Calculated properties

According to r²SCAN, Sn2Hg2Se3Te [R3m] has a D(E) averaged from about 0.2 eV below to about 0.2 eV above EF of 0.190 states/eV per atom. At the DFT-LDA level, SnPtS2Te2 [P2/m] (-2.4% biaxial strain in the (001) plane) shows a D(E) averaged from about 0.2 eV below to about 0.2 eV above EF of 0.348 states/eV per atom, a strain energy of 7.576 meV per atom and an avg. in-plane stress (+ = tension) of -2.018 GPa. At the TPSS level, PtCu₆Pb [P6̄m2] (remark: doubtful: it includes the strain energy of another functional's geometry) shows a ΔHf of 0.1 eV per atom. According to OFR2, Ce2Se2BrCl [P-4m2] (+1% uniaxial strain along [001]) has a spin polarization around the Fermi energy of 99.79 %, a maximum spin magnetic moment on a single atom of 0.936 Bohr magnetons, a strain energy of 0.671 meV per atom and a uniaxial stress (tension positive) of 1.133 GPa.